DFT results

r2SCAN+rVV10 gives NiAl₂ (#164) a DOS within ~0.2 eV of EF of 0.392 states/eV per atom.
WC gives TiTa₂NbN₄ (#10) (P = 6 GPa) a DOS within ~0.2 eV of EF of 0.431 states/eV per atom.
PBE gives Ni₄Ag₃In₃ (#10) (biaxially strained by +2.25% in the (100) plane, cell otherwise fixed) a DOS within ~0.2 eV of EF of 0.639 states/eV per atom, an energy difference ΔE with respect to the unstrained lattice of 10.68 meV atom⁻¹ and an average in-plane normal stress (+ tensile, − compressive) of 4.184 GPa.
PBE predicts that EuRh₂As₂ (#139) (remark: doubtful) has a DOS within ~0.2 eV of EF of 0.921 states/eV per atom and a spin polarization near the Fermi level of 31.13 %.